Computed values

tetragonal Sr2H2ClBr (P4mm), -1.6% strain applied along the [100] axis | PET-MAD-S 1.6+D3(BJ) (machine-learned potential) | energy relative to the unstrained cell: 0.932 meV/atom | uniaxial stress, positive in tension: -0.909 GPa
Hf3Si3N8 (R3), +1.5% uniaxial strain along [0001] | PET-MAD-S 1.6+D3(BJ) (machine-learned potential) | energy relative to the unstrained cell: 2.752 meV/atom | uniaxial stress, positive in tension: 5.101 GPa